Pd<sub>3</sub>Co<sub>11</sub> (P3m1); EAM (force field) (remark: without LO-TO splitting); highest Γ-point phonon frequency: 309 cm^-1